Computed values

The O-C pair (O_{P}–C_{P}) in zinc blende InP (net charge 0 e) was studied in r²SCAN (remark: such values missed their lab check, which had only other elements; one k-point can split like atoms by about 0.3 eV), where its initial-state In 3d BE shift vs. pristine bulk (one atom, 1.7 Å from defect center) equals 0.34 eV, its mean initial-state In 3d binding energy shift of 2 atoms at 3.0 Å from the defect centre, relative to the pristine crystal equals 0.44 eV, its mean initial-state In 3d binding energy shift of 2 atoms at 3.1 Å from the defect centre, relative to the pristine crystal equals -0.24 eV, its mean initial-state P 2p binding energy shift of 2 atoms at 3.4 Å from the defect centre, relative to the pristine crystal equals 0.01 eV, its initial-state In 3d BE shift vs. pristine bulk (one atom, 4.1 Å from defect center) equals 0.49 eV and its initial-state In 3d BE shift vs. pristine bulk (one atom, 4.3 Å from defect center) equals -0.17 eV.